First-principles data

Compound	Space group	Method	Result
K$_{3}$Ir$_{2}$O$_{6}$	R$\bar{3}$	r²SCAN	bulk modulus B 59 GPa
Fe5Rh2Pt5	C2/m	r²SCAN	magnetisation μ$_{0M}$ 1.30 T; P(E$_{F}$) -31 %